DFT results

compound, symmetry, system, functional, EA [eV]
ScWN3, P21/m, "(001) surface, 7.5 Å film", DFT-PBEsol, 3.50